Tersoff (force field) predicts that zinc-blende beryllia (-3% biaxial strain in the (001) plane) has a strain-induced change in total energy of 18.99 meV atom⁻¹.